DFT results

When an Al atom (bonded to 3 O at 1.80 Å; 1.8 Å from the defect's centre; 2.2 Å into the amorphous Al2O3 from the interface) at an O vacancy (charge +1; spin moment 1 μB; 2.6 Å into the amorphous Al2O3 from the interface) in a stack of amorphous Al2O3 on amorphous SiO2 is calculated with HSE06 ΔSCF (remark: atoms' shifts narrowly missed their lab check; one small model of the interface; the mean of any spin-split line; the frozen core made Al's shifts 12% off in test molecules; not converged with the cell's size), the change in the same atom's Al 2p binding energy on introducing the defect is 0.14 eV.

When an Al atom (bonded to 4 O at 1.72 to 1.90 Å and 1 Cl at 2.43 Å; bonded to the added Cl; 0.8 Å into the amorphous Al2O3 from the interface) at an O vacancy with added Cl (charge +1; 2.1 Å into the amorphous Al2O3 from the interface) in a stack of amorphous Al2O3 on cubic bixbyite In2O3(001) is calculated with r2SCAN ΔSCF on HSE06 geometries (remark: atoms' shifts narrowly missed their lab check; one small model of the interface; includes a wider rearrangement of the stack; the frozen core made Al's shifts 12% off in test molecules), the change in the same atom's Al 2p binding energy on introducing the defect is 0.55 eV.